Computed values

With RPBE on r²SCAN geometries, we obtain for Rh on Ti's site in amorphous TiSi (mean over sites) (remark: not checked against measurements; a learned potential made the glass; some hops differ from the host atom's; some hops don't start from their lowest state; sites were chosen for an easy hop of the host's atom) a solute–vacancy binding energy for an adjacent Ti vacancy (positive = attraction) of -0.11 eV and a relative activation energy for vacancy hopping vs Ti (barrier difference less binding) of -0.03 eV.
With PBEsol on r²SCAN geometries, we obtain for Al on Ti's site in amorphous Ti42C17N41 (mean over sites) (remark: not checked against measurements; a learned potential made the glass; sites were chosen for an easy hop of the host's atom) a solute–vacancy binding energy for an adjacent Ti vacancy (positive = attraction) of 0.06 eV, an activation barrier for a jump into an adjacent vacant Ti site of 0.92 eV and a relative activation energy for vacancy hopping vs Ti (barrier difference less binding) of -0.69 eV.
With PBEsol on r²SCAN geometries, we obtain for Mo substituted at the Ti position in non-crystalline Ti47N33O20 (averaged over the different sites) (remark: not checked against measurements; a learned potential made the glass; sites were chosen for an easy hop of the host's atom) a solute–vacancy binding energy for an adjacent Ti vacancy (positive = attraction) of -0.14 eV.
With RPBE on r²SCAN geometries, we obtain for Au substituted at the Ti position in non-crystalline Ti42C17N41 (averaged over the different sites) (remark: not checked against measurements; a learned potential made the glass; some hops differ from the host atom's; some hops don't start from their lowest state; sites were chosen for an easy hop of the host's atom) a solute–vacancy binding energy for an adjacent Ti vacancy (positive = attraction) of 0.42 eV.
With RPBE on r²SCAN geometries, we obtain for Zn substituted at the Ti position in non-crystalline Ti42C17N41 (averaged over the different sites) (remark: not checked against measurements; a learned potential made the glass; some hops differ from the host atom's; sites were chosen for an easy hop of the host's atom) a solute–vacancy binding energy for an adjacent Ti vacancy (positive = attraction) of 0.34 eV.